DFT (LDA) gives Pt4 Ta1 V3 (I4/mmm) (remark: doubtful: it includes the strain energy of another functional's geometry) an energy of mixing from VPt and TaPt in the P4/mmm structure of 9.712 meV/atom.